Computed values

Formula; Space group; Case; Theory; Remark; Result
clean Cu(111) surface; -; "O atom (in OH; bonded to H, and to 3 Cu of the surface) of the adsorbed product of the step H2O → OH* + H* (H2O dissociates at a bond to H), coverage 1.14 per nm²"; RPBE ΔSCF on r2SCAN+rVV10 geometries; "not checked against measurements; the product may have lower forms"; shift in O 1s core ionisation energy (binding energy plus adsorbate-free surface work function) relative to oxygen attached to 2 H in H₂O gas -4.09 eV
Al₂O₃/4H-SiC(0001) interface; -; "O atom (bonded to 3 Al at 1.78 to 1.85 Å; 3.2 Å from the defect's centre; 2.7 Å into the amorphous Al2O3 from the interface at the Si face (0001) of 4H-SiC) at an O vacancy (charge +2; 2.9 Å into the amorphous Al2O3 from the interface at the Si face (0001) of 4H-SiC) in a stack"; r2SCAN ΔSCF on HSE06 geometries; "atoms' shifts narrowly missed their lab check; one small model of the interface; includes a wider rearrangement of the stack; atoms move off their sites"; O 1s core-level shift (CLS) referenced to the same atom in the defect-free cell 0.83 eV
cubic yttrium oxide; Ia-3; zirconium–zirconium complex (ZrY–ZrY), charge 0, on the Y site with 6 O at 2.25 to 2.33 Å, atom: O with 2 Zr at 2.15 Å and 2 Y at 2.26 to 2.33 Å, 2.2 Å from the defect; PBEsol ΔSCF on r2SCAN geometries; such values missed their lab check; E_B(O 1s) − E_B(O 1s, perfect crystal) 0.42 eV
hydroxylated β-Ga2O3(010), with 5.8 terminal OH and 5.8 bridging OH per nm²; -; "O atom (bonded to H and C; donating an H bond to O) of intact adsorbed HCOOH, coverage 0.73 per nm²"; PBEsol ΔSCF on r2SCAN+rVV10 geometries; "not checked against measurements; partly dissociated, with a bond stretched by over 18%; at best metastable, as a reacted form is lower"; O 1s core-level shift with respect to the O atom bound to H and C in gaseous HCOOH -2.51 eV